tetragonal cadmium tin sulfide CdSn3S4 (space group P4/mmm); r2SCAN+SOC; E_f -0.47 eV per atom
orthorhombic Mo-Al compound Mo3Al (space group Immm); r²SCAN; E_f -0.11 eV per atom
tetragonal Sc-Ag compound Sc2Ag3 (space group I4/mmm); HSE06; E_f -0.29 eV per atom
rhombohedral Ga5N3As2 (space group R3m); r2SCAN+SOC (remark: doubtful: it includes the strain energy of another functional's geometry); E_f -0.21 eV per atom
orthorhombic ordered MoGe0.5Si1.5 (space group Amm2); LDA (remark: doubtful: it includes the strain energy of another functional's geometry); E_f -0.47 eV per atom
monoclinic AuAsO2 (space group P21/m); r²SCAN (remark: doubtful: it relaxed to a cell whose proportions differ from the given one's by over 8%); E_f -0.63 eV per atom
monoclinic Hf3S2Se2Te2 (space group C2/m); PET-OMat-S (machine-learned potential) (remark: doubtful: it includes the strain energy of another functional's geometry); E_f -1.24 eV per atom
monoclinic TaPt2S5Te (space group Cm); HSE06+D3(BJ); E_f -0.59 eV per atom